Calculated properties

[r²SCAN+D3(BJ)-ATM] monoclinic SnZnAg2STe3 (space group No. 8), Bi substituting for Te (Bi_Te) (site 2 of 2), 1 in 12 (remark: doubtful: it includes the strain energy of another functional's geometry): substitution energy = 1.13 eV
[r2SCAN] cubic Cr2Ti (space group No. 227), Sb substituting for Cr (Sb_Cr), 1 in 16: substitution energy = -0.06 eV
[mBEEF] rhombohedral Sb4Te3 (space group No. 166), Hf substituting for Sb (Hf_Sb) (6-fold site), 1 in 16 (remark: doubtful: it includes the strain energy of another functional's geometry): substitution energy = -1.37 eV
[PET-OMat-S (machine-learned potential)] rhombohedral SnAu5 (space group No. 155), Zr substituting for Sn (Zr_Sn), 1 in 4: substitution energy = -1.63 eV
[AM05] monoclinic LaSe2 (space group No. 14), Te substituting for Se (Te_Se) (next to 1 Se), 1 in 16 (remark: doubtful: it includes the strain energy of another functional's geometry): substitution energy = 0.56 eV
[r²SCAN+SOC] SrCuAs (space group I41md), Ag substituting for Sr, 1 in 10 (remark: doubtful: it includes the strain energy of another functional's geometry): substitution energy = 3.40 eV
[r2SCAN] orthorhombic Al6Ru (space group No. 63), Mg substituting for Ru (Mg_Ru), 1 in 4: substitution energy = 4.44 eV
[AM05] MgTiCu4In2 (space group P4/mmm), Sc substituting for Ti, 1 in 4 (remark: doubtful: it includes the strain energy of another functional's geometry): substitution energy = -0.67 eV
[PBEsol] Zr4VCN4 (space group Cm), Ti substituting for Zr (site 4 of 4), 1 in 12: substitution energy = 0.31 eV
[r2SCAN] chalcopyrite CuInS2 (space group I-42d), Pd substituting for In, 1 in 8 (remark: doubtful): substitution energy = 1.81 eV
[vdW-DF2] fcc Au, Ir on a lattice site (Ir_Au), 1 in 27 (remark: doubtful: it includes the strain energy of another functional's geometry): substitution energy = 1.24 eV
[PBEsol] monoclinic Zn2Pt3La2 (space group No. 11), Au substituting for Zn (Au_Zn), 1 in 8: substitution energy = 0.19 eV
[MACE-MPA-0 (machine-learned potential)] Nb2VW (space group P4/mmm), Mn substituting for V, 1 in 8 (remark: not the ground state): substitution energy = -0.38 eV
[PBEsol] hexagonal Zn3La4Si5 (space group No. 187), Cu substituting for Zn (Cu_Zn) (site 1 of 2), 1 in 9: substitution energy = 0.17 eV
[rev-vdW-DF2] orthorhombic Cd3Mg2S4Se (space group No. 44), Te substituting for S (Te_S) (site 2 of 4), 1 in 20 (remark: doubtful: it includes the strain energy of another functional's geometry): substitution energy = 0.86 eV
[r²SCAN+SOC] monoclinic Ca5SrTe6 (space group No. 12), Bi substituting for Te (Bi_Te) (site 1 of 2), 1 in 18 (remark: doubtful: it includes the strain energy of another functional's geometry): substitution energy = 2.71 eV
[LDA] cubic GaAgMgCa (space group No. 216), Au substituting for Ag (Au_Ag), 1 in 8 (remark: doubtful: it includes the strain energy of another functional's geometry): substitution energy = -0.82 eV
[PET-OMAD-S (machine-learned potential)] tetragonal In3Ir (space group No. 136), Hg substituting for In (Hg_In) (2-fold site), 1 in 24: substitution energy = -0.04 eV
[r²SCAN+SOC] monoclinic CdNa6Ge2 (space group No. 12), Sb substituting for Cd (Sb_Cd), 1 in 4 (remark: doubtful: it includes the strain energy of another functional's geometry): substitution energy = 0.07 eV
[SOGGA] monoclinic WP2, Si substituting for P (Si_P) (8-fold site), 1 in 24 (remark: doubtful: it includes the strain energy of another functional's geometry): substitution energy = 0.15 eV
[rVV10] In5Ga3Te2Se6 (space group P1), Cd substituting for In (site 1 of 5), 1 in 10: substitution energy = 0.52 eV
[PET-OMat-S+D3(BJ) (machine-learned potential)] monoclinic CdCu2SiS2Se2 (space group No. 5), Hg substituting for Cd (Hg_Cd), 1 in 4: substitution energy = 0.83 eV
[r2SCAN] tetragonal AlZn2AgSe4 (space group No. 121), Ga substituting for Al (Ga_Al), 1 in 5: substitution energy = 0.79 eV
[rVV10] Nb2W2Se7Te (space group P1), I substituting for Se (site 3 of 7), 1 in 14: substitution energy = 0.09 eV